r2SCAN run on tetragonal Ir₂Ru [I4/mmm] finished: electrical resistivity at 300 K = 6.9 μΩ·cm
r2SCAN run on CaYCu2Ga4 [Amm2] finished: electrical resistivity at 300 K = 23.6 μΩ·cm
r2SCAN run on hexagonal NiHfGe [P6₃mc] (remark: doubtful) finished: electrical resistivity at 300 K = 39.3 μΩ·cm
PBEsol run on hexagonal Sc₂NS [P6₃/mmc] finished: electrical resistivity at 300 K = 21.3 μΩ·cm
PBEsol run on rhombohedral SnInCu [R3̄m] finished: electrical resistivity at 300 K = 8.1 μΩ·cm
r2SCAN run on orthorhombic NiHfSi₂ [Pmn2₁] finished: electrical resistivity at 300 K = 41.3 μΩ·cm
PBEsol run on MgScNiCu [F-43m] finished: electrical resistivity at 300 K = 11.7 μΩ·cm
PBEsol run on trigonal In₂LaGe₂ [P3̄m1] finished: electrical resistivity at 300 K = 57.7 μΩ·cm
PBEsol run on Au2AgZn [R-3m] finished: electrical resistivity at 300 K = 5.3 μΩ·cm
r2SCAN run on rhombohedral Al₃MoHf₂ [R3̄m] finished: electrical resistivity at 300 K = 35.5 μΩ·cm
r2SCAN run on D022 Al₃Ta (remark: doubtful) finished: electrical resistivity at 300 K = 24.6 μΩ·cm; vs lab value: resistivity 141.9 μΩ cm
PBEsol run on tetragonal TaCaGe [P4/nmm] finished: electrical resistivity at 300 K = 35.2 μΩ·cm
PBEsol run on cubic AlW [Fd3̄m] finished: electrical resistivity at 300 K = 26.1 μΩ·cm
r2SCAN run on rhombohedral Cu₂PdSr [R3̄m] finished: electrical resistivity at 300 K = 9.2 μΩ·cm
PBEsol run on orthorhombic IrRu₇ [Cmm2] finished: electrical resistivity at 300 K = 7.0 μΩ·cm
PBEsol run on orthorhombic PtNb₂Si₂ [Immm] finished: electrical resistivity at 300 K = 25.2 μΩ·cm